DFT results

Compound; Symmetry; Case; Functional; Result
SiS; #36; -; HSE06+D3(BJ); V/N 21.3 Å^3/atom
CoAuIn3(11-20); #156; 4.5 Å slab; HSE; average DOS within approximately ±0.2 eV of the Fermi level 0.416 states/eV per atom
Ag4Zn4Al3GaTe12; #1; -; HSE; E_form -0.50 eV/atom
MgTl2Cl4(110); #12; 10.8 Å slab; HISS; calculated energy gap 4.91 eV